Relaxed structures from a DFT study of these cases:
- a Si vacancy with added 4 H near the interface of SiO2 on the polar faces of 4H-SiC
- a Si vacancy near the interface of SiO2 on the polar faces of 4H-SiC

They can include metastable forms and reference structures, such as a clean host or a free molecule. Learned potentials proposed many of the starting structures, and made any amorphous part.

A periodic cell (C91H12O63Si119, charge +5, net moment 1 μB), relaxed in r2SCAN:
285
Lattice="11.0972 0 0 -0.4268 11.089 0 -0.8096 0.6209 25.9901" pbc="T T T"
C 4.056 4.621 0.501
C 4.928 1.622 0.642
C 3.17 7.615 0.608
C 10.854 0.098 0.745
C 7.961 1.025 0.718
C 0.958 5.272 0.694
C 6.168 6.847 0.691
C 8.289 9.01 0.7
C 2.319 10.551 0.747
C 1.887 2.371 0.752
C 10.011 3.027 0.762
C 7.027 3.871 0.767
C 9.197 6.032 0.781
C 0.193 8.277 0.792
C 5.305 9.803 0.775
Si 3.624 2.888 1.233
Si 2.76 5.857 1.166
Si 6.586 2.159 1.341
Si 5.736 5.119 1.291
Si 4.878 8.077 1.325
Si 1.904 8.817 1.336
Si 7.03 10.31 1.261
Si 1.459 0.65 1.371
Si 0.593 3.553 1.378
Si 8.732 4.287 1.381
Si -0.22 6.601 1.444
Si 7.85 7.326 1.357
Si 9.987 9.495 1.375
Si 4.031 11.033 1.356
Si 9.632 1.345 1.485
C 2.751 5.832 3.118
C 6.598 2.135 3.231
C 3.623 2.886 3.163
C 5.732 5.098 3.193
C 7.886 7.302 3.233
C 4.883 8.058 3.212
C 1.911 8.795 3.228
C 7.04 10.296 3.187
C 4.039 11.023 3.24
C 1.472 0.657 3.257
C 9.606 1.373 3.323
C 0.621 3.598 3.255
C 8.739 4.341 3.255
C -0.217 6.559 3.284
C 10.009 9.509 3.257
Si 5.313 3.373 3.837
Si 2.345 4.114 3.813
Si 7.441 5.578 3.85
Si 4.454 6.329 3.817
Si 1.508 7.067 3.846
Si 6.594 8.561 3.831
Si 6.174 0.415 3.855
Si 3.188 1.168 3.85
Si 0.214 1.883 3.913
Si 8.301 2.616 3.881
Si 10.447 4.828 3.883
Si 9.586 7.799 3.889
Si 3.612 9.297 3.86
Si 0.626 10.018 3.877
Si 8.731 10.739 3.892
C 5.321 3.37 5.748
C 2.35 4.118 5.734
C 7.451 5.583 5.75
C 4.462 6.332 5.73
C 1.503 7.065 5.747
C 6.598 8.552 5.74
C 6.177 0.405 5.758
C 3.189 1.164 5.763
C 0.206 1.888 5.796
C 8.304 2.617 5.768
C 10.45 4.839 5.769
C 9.594 7.795 5.776
C 3.615 9.293 5.764
C 0.628 10.019 5.783
C 8.732 10.742 5.781
Si 1.487 0.66 6.396
Si 9.586 1.382 6.378
Si 6.595 2.126 6.37
Si 3.619 2.885 6.377
Si 0.649 3.62 6.372
Si 8.736 4.344 6.359
Si 5.738 5.1 6.354
Si 2.772 5.835 6.375
Si -0.202 6.566 6.36
Si 7.873 7.314 6.355
Si 4.891 8.055 6.362
Si 1.916 8.788 6.385
Si 10.018 9.52 6.394
Si 7.024 10.266 6.387
Si 4.042 11.018 6.38
C -0.191 6.572 8.249
C 1.482 0.664 8.303
C 9.584 1.377 8.268
C 6.592 2.119 8.271
C 3.622 2.885 8.296
C 0.658 3.623 8.267
C 8.743 4.338 8.251
C 5.739 5.108 8.258
C 2.775 5.842 8.295
C 7.878 7.318 8.255
C 4.899 8.059 8.278
C 1.918 8.789 8.296
C 10.017 9.523 8.303
C 7.024 10.269 8.303
C 4.039 11.018 8.294
Si 10.057 3.09 8.837
Si 7.003 3.852 8.831
Si 9.192 6.086 8.794
Si 7.881 0.908 8.912
Si 4.89 1.651 8.924
Si 1.92 2.395 8.916
Si 4.045 4.609 8.915
Si 1.074 5.34 8.907
Si 6.173 6.828 8.878
Si 3.205 7.565 8.921
Si 0.209 8.29 8.896
Si 8.302 9.036 8.896
Si 5.311 9.782 8.906
Si 2.335 10.52 8.905
Si -0.658 11.255 8.903
C 10.077 3.07 10.713
C 6.997 3.851 10.703
C 9.207 6.077 10.652
C 1.92 2.403 10.848
C 4.057 4.625 10.849
C 1.085 5.341 10.848
C 6.189 6.841 10.826
C 0.202 8.286 10.815
C 5.302 9.799 10.827
C 2.321 10.527 10.816
C -0.67 11.255 10.828
C 7.88 0.91 10.865
C 4.885 1.661 10.876
C 3.223 7.582 10.866
C 8.289 9.02 10.86
Si 8.758 4.316 11.082
Si 7.93 7.24 11.257
Si 1.469 0.674 11.399
Si 9.593 1.414 11.447
Si 6.605 2.171 11.441
Si 5.786 5.102 11.392
Si -0.226 6.545 11.389
Si 1.908 8.803 11.416
Si 10.015 9.525 11.393
Si 6.984 10.272 11.447
Si 4.011 11.015 11.449
Si 3.611 2.918 11.486
Si 0.623 3.617 11.451
Si 2.796 5.862 11.485
Si 4.933 8.101 11.49
C 8.786 4.263 12.815
O 8.182 6.953 13.026
C 1.438 0.671 13.307
C 5.868 5.162 13.3
C -0.266 6.514 13.339
C 1.867 8.816 13.322
C 9.943 9.509 13.323
C 6.607 2.22 13.419
C 0.591 3.627 13.427
C 2.846 5.926 13.424
C 6.861 10.284 13.41
C 3.966 11.033 13.397
C 9.569 1.421 13.485
C 3.587 2.965 13.471
C 5.016 8.24 13.519
H 7.124 8.163 13.671
Si 7.69 5.316 13.766
Si 9.566 7.733 13.803
Si 0.582 10.032 13.822
Si 6.077 0.517 13.909
Si 3.129 1.203 13.904
Si 8.365 2.85 13.903
Si 10.226 4.76 13.861
Si 1.437 7.088 13.932
Si 8.636 10.767 13.938
Si 0.214 1.892 14.006
Si 5.346 3.478 13.991
Si 4.649 6.422 14.002
C 6.408 8.898 13.966
Si 2.273 4.238 14.07
Si 3.539 9.275 14.057
C 8.741 4.43 15.156
O 8.883 7.768 15.286
H 1.207 7.235 15.377
O 3.043 1.028 15.595
O 5.493 3.669 15.624
O 4.897 6.255 15.626
O 0.659 10.262 15.627
O 8.466 10.417 15.554
O 5.674 0.586 15.669
O 0.485 1.696 15.685
O 1.994 4.478 15.686
O 3.296 9.02 15.694
H 4.674 0.675 15.753
Si 7.817 8.923 15.792
H 8.692 4.513 16.239
H 0.875 9.513 16.227
Si 1.613 0.709 16.307
Si 5.201 4.959 16.573
Si 2.388 5.135 17.128
O 2.437 6.757 17.072
Si 3.012 8.258 17.127
H 10.417 1.759 17.179
Si 6.23 0.729 17.284
O 7.451 1.744 17.259
O 3.883 4.616 17.434
O 8.545 8.874 17.461
H 8.891 9.768 17.648
O 6.171 10.274 17.64
O 6.296 5.284 17.703
O 1.734 0.484 17.871
O 9.949 1.372 17.929
O 1.842 9.118 17.888
O 4.905 1.284 17.991
O 4.382 8.296 17.952
O 1.47 4.605 18.338
Si 8.591 2.109 18.395
O 8.753 3.72 18.484
O 8.937 6.446 18.616
Si 5.579 9.097 18.646
Si 8.322 7.899 18.886
O 6.72 7.991 18.948
Si 1.481 10.323 18.956
O 2.967 2.641 19.217
Si 4.512 2.225 19.299
Si 5.902 5.014 19.302
O 5.526 3.446 19.407
Si 8.733 5.034 19.455
O 0.046 10.124 19.63
O 8.073 1.387 19.741
Si 1.851 3.719 19.668
H 4.85 5.894 19.797
O 9.029 8.721 20.03
O 5.128 9.845 19.959
O 7.277 5.207 20.132
O 2.611 10.473 20.097
O 0.51 2.967 20.178
O 4.762 1.271 20.557
O 9.856 4.878 20.579
Si 10.063 9.733 20.787
Si 4.086 10.783 20.761
O 2.424 4.635 20.889
Si 8.601 1.163 21.277
Si -0.526 3.589 21.284
O 9.205 10.994 21.291
O 9.447 2.497 21.648
O 1.04 6.676 21.74
O -0.298 8.967 21.981
O 7.295 0.911 22.198
Si 1.638 5.233 22.192
O 4.527 10.56 22.286
O 0.389 4.196 22.489
Si 0.18 7.621 22.735
Si 5.607 11.485 23.113
O 9.947 6.78 23.178
O 2.506 5.499 23.526
O 5.186 1.531 23.836
O 1.128 7.953 24.005
O 8.828 4.441 24.083
O 4.115 3.691 24.212
O 9.736 1.998 24.276
O 5.077 5.978 24.302
O 3.938 8.173 24.255
O 6.692 8.223 24.273
O 2.404 10.124 24.325
O 8.724 10.336 24.318
O 6.181 10.643 24.342
O 0.001 11.216 24.311
O 2.595 1.595 24.364
Si 9.573 5.857 24.439
Si 3.68 5.163 24.601
Si 4.055 2.199 24.746
Si 2.443 8.564 24.739
Si 5.322 7.501 24.805
Si 7.335 9.641 24.836
Si 1.497 11.316 24.89
Si 9.635 11.601 24.865
Si 8.788 3.093 25.024
O 7.43 2.122 25.319
O -0.112 5.721 25.283
O 8.557 6.751 25.36
H 0.998 3.004 25.646
H 6.249 4.476 25.662
H -0.637 8.848 25.687
H 4.457 10.434 25.673

A periodic cell (C91H12O63Si119, charge +4), relaxed in r2SCAN:
285
Lattice="11.0972 0 0 -0.4268 11.089 0 -0.8096 0.6209 25.9901" pbc="T T T"
C 4.059 4.646 0.491
C 4.924 1.643 0.627
C 3.17 7.638 0.616
C 10.842 0.123 0.74
C 7.95 1.052 0.715
C 1.878 2.393 0.738
C 0.966 5.312 0.705
C 6.155 6.875 0.687
C 8.274 9.035 0.692
C 2.309 10.57 0.734
C 10.003 3.062 0.759
C 7.024 3.9 0.763
C 9.176 6.075 0.798
C 0.177 8.299 0.785
C 5.295 9.825 0.767
Si 2.748 5.864 1.143
Si 3.617 2.909 1.208
Si 7.025 10.332 1.243
Si 6.586 2.186 1.324
Si 5.733 5.142 1.276
Si 7.848 7.33 1.335
Si 4.873 8.095 1.315
Si 1.888 8.829 1.318
Si 4.023 11.052 1.336
Si 1.45 0.672 1.351
Si 0.596 3.589 1.354
Si 8.728 4.326 1.367
Si -0.232 6.595 1.411
Si 9.978 9.51 1.356
Si 9.623 1.376 1.467
C 3.606 2.909 3.146
C 2.737 5.853 3.109
C 1.454 0.679 3.241
C 6.58 2.161 3.221
C 0.604 3.62 3.244
C 8.723 4.366 3.249
C 5.717 5.122 3.184
C 7.864 7.328 3.225
C 4.867 8.081 3.205
C 1.891 8.816 3.216
C 9.989 9.532 3.245
C 7.021 10.321 3.175
C 4.02 11.047 3.224
C 9.587 1.399 3.311
C -0.235 6.581 3.274
Si 6.157 0.439 3.83
Si 3.168 1.191 3.824
Si 5.295 3.397 3.815
Si 2.325 4.136 3.791
Si 7.425 5.603 3.831
Si 4.434 6.35 3.795
Si 1.483 7.082 3.822
Si 6.579 8.581 3.809
Si 3.592 9.317 3.835
Si 0.195 1.907 3.89
Si 8.284 2.642 3.862
Si 10.431 4.854 3.865
Si 9.57 7.814 3.863
Si 0.605 10.038 3.852
Si 8.713 10.761 3.868
C 6.151 0.428 5.74
C 3.16 1.187 5.742
C 5.293 3.392 5.734
C 2.321 4.137 5.721
C 7.425 5.604 5.74
C 4.434 6.351 5.716
C 1.474 7.084 5.736
C 6.573 8.574 5.726
C 3.587 9.314 5.745
C 0.179 1.91 5.781
C 8.279 2.642 5.759
C 10.424 4.86 5.761
C 9.568 7.817 5.762
C 0.601 10.042 5.763
C 8.707 10.766 5.765
Si 6.567 2.149 6.345
Si 8.711 4.369 6.347
Si 5.709 5.121 6.332
Si -0.234 6.588 6.344
Si 7.848 7.336 6.331
Si 4.864 8.074 6.331
Si 4.011 11.042 6.346
Si 1.458 0.683 6.371
Si 9.559 1.406 6.356
Si 3.589 2.907 6.353
Si 0.619 3.64 6.355
Si 2.741 5.853 6.351
Si 1.886 8.809 6.355
Si 9.991 9.543 6.368
Si 6.998 10.289 6.357
C 5.704 5.126 8.245
C -0.234 6.592 8.248
C 7.845 7.338 8.239
C 1.447 0.686 8.286
C 9.551 1.4 8.254
C 6.559 2.142 8.253
C 3.585 2.905 8.277
C 0.618 3.64 8.261
C 8.712 4.364 8.255
C 2.734 5.854 8.277
C 4.862 8.074 8.253
C 1.878 8.811 8.27
C 9.984 9.546 8.284
C 6.992 10.291 8.276
C 4 11.043 8.262
Si 10.018 3.109 8.835
Si 6.971 3.872 8.815
Si 9.148 6.115 8.803
Si 6.144 6.845 8.848
Si 5.272 9.807 8.849
Si 7.848 0.93 8.883
Si 4.854 1.675 8.893
Si 1.884 2.415 8.9
Si 4.008 4.625 8.893
Si 1.03 5.357 8.893
Si 3.157 7.579 8.876
Si 0.172 8.311 8.876
Si 8.27 9.054 8.865
Si 2.296 10.54 8.875
Si -0.694 11.278 8.885
C 10.025 3.084 10.726
C 6.961 3.869 10.69
C 9.147 6.115 10.687
C 7.836 0.924 10.836
C 4.847 1.685 10.849
C 1.878 2.422 10.837
C 4.015 4.635 10.835
C 1.029 5.355 10.841
C 6.15 6.858 10.808
C 3.159 7.59 10.812
C 0.157 8.306 10.801
C 8.254 9.045 10.825
C 5.25 9.821 10.757
C 2.28 10.545 10.79
C -0.709 11.275 10.81
Si 8.712 4.341 11.093
Si 7.877 7.293 11.293
Si 1.427 0.692 11.392
Si 9.543 1.41 11.449
Si 6.568 2.185 11.414
Si 0.577 3.627 11.449
Si 5.747 5.113 11.366
Si 2.745 5.87 11.445
Si -0.273 6.574 11.394
Si 4.862 8.116 11.361
Si 1.86 8.822 11.379
Si 9.976 9.549 11.378
Si 6.935 10.282 11.362
Si 3.973 11.043 11.39
Si 3.567 2.925 11.478
C 8.735 4.309 12.831
O 8.066 7.088 13.198
C 1.406 0.685 13.276
C 5.829 5.167 13.272
C -0.306 6.538 13.349
C 4.975 8.23 13.328
C 1.827 8.823 13.302
C 9.917 9.526 13.275
C 6.823 10.155 13.283
C 3.952 11.052 13.341
C 6.582 2.214 13.377
C 0.54 3.629 13.433
C 2.799 5.924 13.381
C 9.497 1.386 13.535
C 3.55 2.955 13.493
Si 7.645 5.38 13.79
Si 3.09 1.178 13.943
Si 8.322 2.867 13.907
Si 10.188 4.781 13.869
Si 4.584 6.4 13.934
Si 1.41 7.092 13.919
Si 9.567 7.796 13.891
C 6.102 9.034 13.851
Si 3.495 9.334 13.882
Si 0.534 10.068 13.896
Si 6.043 0.524 13.951
Si 0.171 1.877 14.02
Si 5.314 3.469 13.973
Si 8.584 10.669 13.992
Si 2.232 4.233 14.059
H 6.301 8.834 14.903
C 8.695 4.465 15.171
H 1.248 7.234 15.369
O 5.995 0.45 15.557
O 2.957 0.837 15.582
O 5.513 3.711 15.596
O 4.82 6.285 15.561
O 8.464 10.115 15.571
O 0.527 10.212 15.568
O 0.463 1.707 15.683
O 1.983 4.534 15.676
O 3.36 9.211 15.72
Si 8.709 8.549 15.973
H 3.25 10.164 15.972
Si 1.48 0.542 16.246
O 7.386 7.662 16.207
H 8.652 4.52 16.257
Si 5.195 5.004 16.516
H 7.139 6.966 16.844
Si 6.241 0.781 17.12
Si 2.403 5.155 17.117
O 2.479 6.799 17.071
H 10.458 1.821 17.186
O 7.462 1.812 17.265
Si 3.138 8.237 17.251
O 3.905 4.653 17.407
O 6.304 5.419 17.625
O 9.302 8.717 17.604
O 4.883 1.413 17.733
O 4.651 8.207 17.756
H 9.887 9.467 17.842
O 6.176 10.415 17.751
O 1.237 11.504 17.835
O 9.983 1.397 17.912
O 2.156 9.156 18.099
O 1.518 4.631 18.345
Si 8.609 2.096 18.388
O 8.781 3.713 18.504
Si 5.698 9.135 18.603
O 9.02 6.397 18.655
O 6.982 8.18 18.89
Si 8.553 7.89 18.988
Si 1.528 10.379 19
Si 4.584 2.228 19.125
O 3.032 2.644 19.225
Si 5.927 5.053 19.238
O 5.561 3.489 19.264
Si 8.765 4.994 19.495
O 0.075 10.026 19.607
Si 1.916 3.725 19.67
H 4.881 5.938 19.738
O 8.142 1.381 19.753
O 4.945 9.617 19.915
O 7.282 5.234 20.095
O 0.568 2.983 20.168
O 9.179 8.573 20.249
O 2.567 10.685 20.192
O 5.005 1.202 20.284
O 9.859 4.846 20.64
Si 4.136 10.796 20.688
O 2.474 4.665 20.875
Si -0.93 9.713 20.874
Si 8.668 1.151 21.281
Si -0.461 3.571 21.304
O 9.264 10.969 21.284
O 9.543 2.457 21.663
O 1.049 6.682 21.74
O -0.14 9.036 22.078
O 7.364 0.932 22.206
Si 1.682 5.251 22.189
O 4.592 10.647 22.211
O 0.463 4.184 22.489
Si 0.224 7.619 22.78
Si 5.647 11.537 23.101
O 9.964 6.815 23.183
O 2.554 5.536 23.503
O 5.201 1.581 23.794
O 8.835 4.47 24.064
O 1.166 7.895 24.054
O 4.112 3.712 24.202
O 2.617 1.593 24.34
O 9.736 2.035 24.279
O 5.094 6.003 24.299
O 3.948 8.203 24.253
O 6.68 8.265 24.254
O 2.372 10.122 24.302
O 8.715 10.374 24.307
O 6.176 10.678 24.334
O -0.008 11.259 24.3
Si 9.576 5.89 24.459
Si 3.698 5.188 24.607
Si 4.065 2.218 24.733
Si 5.329 7.527 24.808
Si 2.456 8.575 24.762
Si 7.33 9.671 24.834
Si 1.491 11.33 24.879
Si 9.626 11.637 24.866
Si 8.783 3.134 25.021
O 7.426 2.158 25.305
O -0.104 5.68 25.265
O 8.53 6.772 25.337
H 0.987 3.024 25.632
H 6.247 4.51 25.658
H -0.656 8.874 25.679
H 4.447 10.452 25.664

A periodic cell (C91H12O63Si119, charge +4), relaxed in r2SCAN:
285
Lattice="11.0972 0 0 -0.4268 11.089 0 -0.8096 0.6209 25.9901" pbc="T T T"
C 4.064 4.623 0.502
C 4.929 1.623 0.64
C 3.171 7.615 0.62
C 10.85 0.1 0.749
C 7.958 1.028 0.727
C 0.972 5.291 0.716
C 6.16 6.852 0.695
C 8.281 9.011 0.703
C 2.316 10.548 0.749
C 1.886 2.37 0.752
C 10.013 3.038 0.77
C 7.032 3.877 0.772
C 9.182 6.053 0.812
C 0.184 8.276 0.798
C 5.302 9.803 0.78
Si 3.625 2.887 1.222
Si 2.754 5.842 1.154
Si 6.594 2.163 1.334
Si 5.74 5.118 1.284
Si 7.854 7.307 1.346
Si 4.878 8.073 1.322
Si 1.896 8.807 1.33
Si 7.034 10.308 1.255
Si 4.031 11.03 1.349
Si 1.458 0.65 1.365
Si 0.605 3.567 1.365
Si 8.737 4.302 1.377
Si -0.225 6.573 1.423
Si 9.986 9.487 1.366
Si 9.632 1.352 1.478
C 2.751 5.831 3.12
C 6.593 2.138 3.232
C 3.619 2.886 3.16
C 5.729 5.099 3.194
C 7.876 7.305 3.236
C 4.878 8.059 3.215
C 1.905 8.793 3.228
C 7.033 10.298 3.188
C 4.033 11.024 3.238
C 1.467 0.655 3.256
C 9.601 1.374 3.323
C 0.618 3.597 3.255
C 8.735 4.341 3.26
C -0.222 6.559 3.286
C 10.001 9.509 3.257
Si 6.17 0.415 3.843
Si 3.182 1.167 3.839
Si 5.309 3.374 3.827
Si 2.34 4.114 3.803
Si 7.439 5.58 3.84
Si 4.448 6.328 3.807
Si 1.498 7.059 3.833
Si 6.592 8.558 3.821
Si 3.606 9.294 3.848
Si 0.209 1.884 3.902
Si 8.298 2.618 3.872
Si 10.445 4.83 3.874
Si 9.582 7.791 3.873
Si 0.618 10.014 3.865
Si 8.726 10.737 3.88
C 5.313 3.369 5.747
C 2.342 4.115 5.733
C 7.444 5.581 5.75
C 4.455 6.33 5.729
C 1.495 7.062 5.745
C 6.591 8.551 5.74
C 6.169 0.404 5.755
C 3.18 1.163 5.76
C 0.198 1.886 5.794
C 8.296 2.615 5.768
C 10.443 4.836 5.769
C 9.586 7.793 5.773
C 3.607 9.292 5.761
C 0.62 10.017 5.779
C 8.724 10.741 5.779
Si 5.73 5.099 6.344
Si -0.211 6.564 6.349
Si 7.866 7.313 6.343
Si 4.884 8.054 6.349
Si 1.478 0.658 6.384
Si 9.577 1.381 6.367
Si 6.586 2.125 6.358
Si 3.611 2.884 6.367
Si 0.641 3.617 6.362
Si 8.729 4.343 6.351
Si 2.763 5.833 6.363
Si 1.907 8.785 6.37
Si 10.008 9.518 6.381
Si 7.016 10.265 6.374
Si 4.033 11.016 6.366
C -0.204 6.568 8.248
C 1.471 0.661 8.3
C 9.574 1.374 8.265
C 6.582 2.117 8.268
C 3.611 2.882 8.293
C 0.647 3.618 8.265
C 8.734 4.335 8.254
C 5.729 5.104 8.256
C 2.763 5.836 8.29
C 7.869 7.315 8.252
C 4.887 8.055 8.274
C 1.905 8.787 8.289
C 10.005 9.52 8.299
C 7.013 10.267 8.299
C 4.027 11.016 8.288
Si 10.046 3.086 8.833
Si 6.993 3.848 8.824
Si 9.179 6.084 8.793
Si 7.871 0.906 8.899
Si 4.879 1.649 8.914
Si 1.909 2.391 8.908
Si 4.035 4.605 8.906
Si 1.062 5.335 8.898
Si 6.165 6.823 8.867
Si 3.189 7.559 8.901
Si 0.196 8.286 8.885
Si 8.291 9.031 8.885
Si 5.299 9.781 8.888
Si 2.323 10.516 8.894
Si -0.669 11.252 8.895
C 10.063 3.063 10.714
C 6.985 3.846 10.7
C 9.189 6.076 10.661
C 1.907 2.397 10.846
C 4.045 4.619 10.845
C 1.07 5.333 10.843
C 6.177 6.837 10.824
C 3.198 7.574 10.849
C 0.185 8.28 10.808
C 5.286 9.797 10.816
C 2.307 10.522 10.809
C -0.683 11.249 10.824
C 7.867 0.907 10.86
C 4.872 1.657 10.871
C 8.275 9.017 10.857
Si 8.745 4.311 11.081
Si 7.917 7.242 11.27
Si 1.454 0.669 11.392
Si 9.58 1.404 11.447
Si 6.592 2.167 11.434
Si 0.609 3.609 11.447
Si 5.774 5.095 11.383
Si -0.239 6.54 11.386
Si 4.904 8.092 11.435
Si 1.888 8.799 11.401
Si 10.001 9.52 11.386
Si 6.972 10.27 11.417
Si 3.994 11.015 11.437
Si 3.598 2.913 11.479
Si 2.779 5.853 11.472
C 8.772 4.256 12.816
O 8.174 6.959 13.069
C 1.422 0.664 13.303
C 5.861 5.155 13.291
C -0.27 6.503 13.331
C 1.843 8.809 13.308
C 9.93 9.498 13.311
C 6.594 2.21 13.415
C 0.576 3.614 13.43
C 2.833 5.918 13.411
C 6.822 10.254 13.406
C 3.945 11.033 13.391
C 9.544 1.396 13.49
C 3.574 2.96 13.471
C 4.974 8.242 13.468
Si 7.683 5.316 13.77
Si 9.579 7.729 13.829
H 7.074 8.14 13.785
C 6.313 8.884 13.792
Si 0.561 10.025 13.811
Si 6.055 0.509 13.905
Si 3.11 1.2 13.905
Si 8.353 2.839 13.902
Si 10.216 4.752 13.859
Si 1.428 7.079 13.924
Si 0.192 1.876 14.006
Si 5.335 3.473 13.985
Si 4.634 6.408 13.98
Si 3.506 9.282 14.031
Si 8.62 10.725 13.961
Si 2.259 4.232 14.067
C 8.731 4.423 15.158
H 1.211 7.225 15.371
O 9.028 7.786 15.352
O 3.027 1.014 15.595
O 5.493 3.668 15.615
O 4.877 6.248 15.604
O 0.65 10.245 15.62
O 8.52 10.403 15.578
O 5.684 0.577 15.671
O 0.471 1.676 15.685
O 1.99 4.486 15.684
O 3.288 9.009 15.664
H 4.688 0.66 15.762
Si 7.943 8.892 15.983
H 8.684 4.505 16.24
H 0.864 9.484 16.201
Si 1.6 0.69 16.31
Si 5.202 4.961 16.56
Si 2.396 5.14 17.126
O 2.463 6.762 17.074
Si 3.055 8.26 17.115
H 10.404 1.737 17.154
Si 6.242 0.782 17.288
O 7.461 1.802 17.259
O 3.888 4.61 17.425
O 8.807 8.93 17.592
O 6.302 5.282 17.686
O 6.201 10.364 17.723
H 9.167 9.815 17.796
O 1.713 0.463 17.874
O 4.9 1.363 17.94
O 9.953 1.373 17.927
O 4.464 8.302 17.871
O 1.908 9.12 17.907
O 1.48 4.609 18.337
Si 8.608 2.13 18.402
O 8.788 3.74 18.496
O 8.989 6.466 18.648
Si 5.623 9.112 18.628
O 6.808 8.048 18.905
Si 8.41 7.93 18.951
Si 1.487 10.309 18.969
O 2.967 2.642 19.244
Si 4.518 2.243 19.291
Si 5.913 5.036 19.291
O 5.512 3.479 19.433
Si 8.758 5.052 19.472
O 0.044 10.066 19.625
O 8.095 1.406 19.747
Si 1.854 3.732 19.679
H 4.873 5.942 19.767
O 5.079 9.753 19.966
O 7.288 5.229 20.117
O 2.597 10.502 20.121
O 0.509 2.985 20.182
O 9.045 8.668 20.19
O 4.821 1.238 20.495
O 9.861 4.891 20.611
Si -1 9.729 20.847
Si 4.098 10.765 20.756
O 2.427 4.66 20.885
Si 8.621 1.172 21.287
Si -0.515 3.601 21.307
O 9.244 11.017 21.286
O 9.458 2.509 21.659
O 1.036 6.689 21.753
O -0.232 9.008 22.044
O 7.311 0.907 22.192
Si 1.649 5.251 22.203
O 4.543 10.575 22.28
O 0.414 4.198 22.498
Si 0.189 7.623 22.775
Si 5.619 11.497 23.119
O 9.95 6.796 23.195
O 2.531 5.517 23.518
O 5.19 1.552 23.815
O 1.139 7.925 24.042
O 8.839 4.448 24.079
O 4.104 3.693 24.208
O 9.74 2.007 24.28
O 5.086 5.981 24.305
O 3.937 8.172 24.26
O 6.675 8.245 24.262
O 2.391 10.114 24.322
O 8.719 10.348 24.316
O -0.002 11.227 24.313
O 2.606 1.583 24.358
O 6.185 10.663 24.351
Si 9.577 5.87 24.472
Si 3.689 5.168 24.612
Si 4.058 2.201 24.747
Si 5.324 7.504 24.814
Si 2.448 8.56 24.763
Si 7.333 9.647 24.844
Si 1.495 11.312 24.895
Si 9.631 11.611 24.874
Si 8.792 3.109 25.03
O 7.435 2.133 25.317
O -0.098 5.669 25.274
O 8.531 6.751 25.351
H 0.997 3.001 25.646
H 6.255 4.487 25.667
H -0.646 8.852 25.692
H 4.454 10.432 25.677
